## HfTiC2 in R-3m
DFT-r2SCAN results
density of states within about 0.2 eV of the Fermi level: 0.128 states/eV per atom

## TaVN2 in P-6m2, (11-20) surface plane, 7.1 Å film
DFT-r2SCAN results
remark: doubtful
density of states within about 0.2 eV of the Fermi level: 0.182 states/eV per atom
spin polarisation near the Fermi level: 40.89 %
largest spin moment on one atom: 1.410 μB

## AuIn in P4/mmm, (110) surface plane, 8.0 Å film
PBE+rVV10L results
density of states within about 0.2 eV of the Fermi level: 0.322 states/eV per atom

## hcp Ru in P63/mmc, (0001) surface, 4.2 Å film
DFT-PBE results
density of states within about 0.2 eV of the Fermi level: 1.210 states/eV per atom

## CrB in Cmcm, (001) surface, 7.2 Å film
DFT (LDA) results
remark: doubtful
density of states within about 0.2 eV of the Fermi level: 1.006 states/eV per atom

## MgTaN2, thin (110)-oriented layer, about 9 Å thick ({100} on the underlying cubic axes), with Cd for the outermost Mg
DFT-r2SCAN results
density of states within about 0.2 eV of the Fermi level: 0.278 states/eV per atom

## ZrSi2 (zirconium disilicide), thin (110)-oriented layer, about 7 Å thick, with Ta for the outermost Zr
DFT-PBE results
density of states within about 0.2 eV of the Fermi level: 0.574 states/eV per atom

## AuZn in P63/mmc
rev-vdW-DF2 results
density of states within about 0.2 eV of the Fermi level: 0.250 states/eV per atom
mean Fermi velocity: 10.74 10⁵ m/s

## W3Mo in R-3m, (0001) surface, 4.6 Å film
DFT-PBE results
remark: doubtful
density of states within about 0.2 eV of the Fermi level: 0.667 states/eV per atom

## ScCu2N2Cl in P-6m2, (11-20) surface plane, 7.9 Å film
AM05 results
density of states within about 0.2 eV of the Fermi level: 0.734 states/eV per atom

## C49-titanium disilicide
rev-vdW-DF2 results
density of states within about 0.2 eV of the Fermi level: 0.271 states/eV per atom

## B20 PtAl in P213, (001) surface, 4.9 Å film
DFT-PBEsol results
remark: doubtful
density of states within about 0.2 eV of the Fermi level: 0.390 states/eV per atom